Simulation summary

We ran r2SCAN+rVV10 on the band of the antisymmetric Mo-Cl stretch of Cl bonded to Mo (the lower in wavenumber of 2 such; one mode per cell) at the reacting site before the step O-MoCl4* + AlEt3 → O-MoEtCl3* + AlEt2Cl (earlier: MoCl5 binds at O-H and loses Cl as HCl) on (101)-oriented alpha-cristobalite SiO<sub>2</sub> with 4.9 Q3 Si-OH surface sites per nm² (A<sub>cell</sub> = 1.6 nm²) and found that its ⟨d⟩ of the stretching bonds is 2.293 Å and its interatomic force constant along the bond axis, from the Cartesian Hessian is 11.0 eV/Å².